Simulation summary

| Compound | Case | Method | Remark | ¹⁷O QCC (C_Q) [MHz] | Electric field gradient asymmetry parameter |
|---|---|---|---|---|---|
| amorphous InGaZnO$_4$ | O atom (bonded to 3 In and 1 Ga; to 2 In and 1 Ga without the defect; 3.15 Å from the defect) at interstitial H (charge -1; as H on metal; nearest metals Zn at 1.8 Å, In at 1.8 Å, In at 2.6 Å, In at 3.2 Å and Ga at 3.3 Å) | r²SCAN | such values missed their lab check; a learned potential made the glass; usually not the lowest form at this charge; includes a lasting rearrangement of the glass | 2.63 | 0.60 |